Calculated properties

Task: estimate the DFT (PBEsol) result for InB3Sb4 (P-43m, #215).
Answer: bulk elastic modulus 79 GPa

Task: estimate the DFT (LDA) result for selenium (P3_121, #152).
Answer: bulk elastic modulus 54 GPa
Experiment gives it a bulk modulus of 7.9 GPa (hexagonal, piston displacement).

Task: estimate the DFT (r2SCAN) result for InAl2As3 (P3m1, #156).
Answer: bulk elastic modulus 69 GPa

Q: What does MACE-MPA-0 (machine-learned potential) give for SnGe3Si2N8 (Pm, #6)?
A: The bulk elastic modulus is 151 GPa.

Task: estimate the PBE+D4 result for In2TeSe (R3m, #160).
Answer: bulk elastic modulus 26 GPa

Q: What does DFT (LDA) give for fcc nickel?
A: The bulk elastic modulus is 253 GPa.
Experiment gives it a bulk modulus of 177 GPa (fcc).

Task: estimate the revPBE result for antiperovskite Sr3PbO (Pm-3m, #221).
Answer: bulk elastic modulus 38 GPa

Task: estimate the DFT (PBE) result for Cd2SeTe (P-4m2).
Answer: bulk elastic modulus 39 GPa

Task: estimate the PET-OMat-S (machine-learned potential) result for MoGe3 (Pm-3n).
Answer: bulk elastic modulus 119 GPa

Task: estimate the DFT (PBEsol) result for RuLiGa2 (Fm-3m, #225).
Answer: bulk elastic modulus 132 GPa

Q: What does DFT (PBEsol) give for KNa2AsO4 (I-42m) (on the lattice of KAg2AsO4)?
A: The bulk elastic modulus is 41 GPa.

Q: What does PBE+D3(BJ) give for PdRu3 (Pm-3m, #221)?
A: The bulk elastic modulus is 296 GPa.